Calculated properties

| compound | symmetry | case | theory | result |
|---|---|---|---|---|
| Ge6 Hf2 Ta1 | C222 | (001) facet, 13.8 Å thin film | DFT-r2SCAN | mean distance to the nearest neighbour 2.700 Å; distance between the film's outermost nuclei 11.60 Å; shortest distance between two atoms 2.680 Å |
| B4 Ni1 | R-3m | (11-20) facet, 7.2 Å thin film | HSE12s | work function 5.20 eV |